## a shorted capacitor of wurtzite AlN (0001) between Co(0001) electrodes, 8 cation planes thick, hcp Co strained to fit the film, abrupt single-domain model, planes counted from the interface that the polarization points away from
r2SCAN+rVV10 results
remark: not checked against measurements; an electrode reconstructed
average Bader charge of the cations in cation plane 7: 2.40 e
average Bader charge of the cations in cation plane 8: 2.30 e

## Sn–I bond in gas-phase SnI
r2SCAN-D4//ωB97X-D3(BJ) results
remark: not checked against measurements; an atom's spin-orbit lowering may be too small
BDE(0 K): 2.86 eV

## unsupported 5-cation-layer ZrO2 (100) slab cleaved from the cubic Fm-3m phase, bare, held to its symmetry
r2SCAN+rVV10 results
remark: this method missed its lab check; keeps its phase only while its symmetry is held
bulk-referenced out-of-plane strain between cation planes 1 and 2 (labeled from the surface, two-face average): 3.0 %
bulk-referenced out-of-plane strain between cation planes 2 and 3 (labeled from the surface, two-face average): 0.8 %

## amorphous Si2N2O with 1.7 NH2, 3.4 OH and 3.4 NH per nm², surface Si atom (bonded to 4 N; 2.6 Å below the surface's top heavy atom)
r2SCAN on r2SCAN+rVV10 geometries results
remark: one small patch, and a learned potential made the glass; the surface is metastable, as it has a lower form
Q_Bader of Si (ground state): 3.07 e
net Bader charge of the core-ionized silicon atom, core-hole charge included: 3.02 e